{"formula": "SrTa4O11", "sg": "P6_322", "case": "substitutional Cr on the Ta site (site 1 of 2), 1 in 8", "xc": "r2SCAN+rVV10", "net spin moment of the cell [μB]": 1, "largest spin moment on one atom [μB]": 1.048}
{"formula": "K2AsHF6", "sg": "P1", "case": "neutral K vacancy (6-fold site), 30-atom cell", "xc": "LDA", "net spin moment of the cell [μB]": 1, "largest spin moment on one atom [μB]": 0.277}
{"formula": "Cd3ZnO4", "sg": "Cmmm", "xc": "BLYP+D3", "shear modulus (Hill average) [GPa]": 37.37, "Young's modulus (Hill average) [GPa]": 99.05, "Poisson's ratio (Hill average)": 0.325, "longitudinal speed of sound in a polycrystal [km/s]": 4.427, "transverse speed of sound in a polycrystal [km/s]": 2.253, "elastic Debye temperature [K]": 318.4}
{"formula": "stannite Cu2ZnGeS4", "sg": "I-42m", "case": "Sn substituting for S, 6.25% Sn", "xc": "HISS", "calculated widest gap near the Fermi level [eV]": 0.343, "experimental value": "undoped Cu2ZnGeS4 (stannite, I-42m): band gap = 2.25 eV (300 K, direct)"}
{"formula": "Mg6AuGa", "sg": "I4/mmm", "case": "(100)-oriented surface, 7.4 Å film", "xc": "HSE", "work function [eV]": 3.83}
{"formula": "VPt8", "sg": "I4/mmm", "case": "(110)-oriented surface, 17.6 Å film", "xc": "r²SCAN", "work function [eV]": 5.44}
{"formula": "Cs2MoOBr5", "sg": "I4mm", "case": "(100) surface, 11.2 Å film", "xc": "HISS", "ionization energy [eV]": 7.42}
{"formula": "BaCuSn2", "sg": "Cmcm", "case": "(001)-oriented surface, 6.9 Å film", "xc": "GGA-PBEsol", "density of states within about 0.2 eV of the Fermi level [states/eV per atom]": 0.830}
{"formula": "YAu3", "sg": "Pmmn", "case": "(001)-oriented surface, 10.2 Å film", "xc": "HSE", "work function [eV]": 3.83}
{"formula": "Ta3Nb4C3N4", "sg": "P3m1", "case": "substitutional S on the N site (site 3 of 4), 8.33% S", "xc": "GGA-PBEsol", "density of states within about 0.4 eV of the Fermi level [states/eV per atom]": 0.420}
{"formula": "MgCo2BiO6", "sg": "R3", "case": "neutral missing Bi atom, 40-atom cell", "xc": "r²SCAN", "density of states within about 0.4 eV of the Fermi level [states/eV per atom]": 0.260, "spin polarisation near the Fermi level [%]": -38.69, "net spin moment of the cell [μB]": 1.49, "largest spin moment on one atom [μB]": 0.212}
{"formula": "TaW2Mo", "sg": "P4mm", "case": "(110)-oriented surface, 9.0 Å film", "xc": "GGA-PBEsol", "calculated band gap [eV]": 0.00}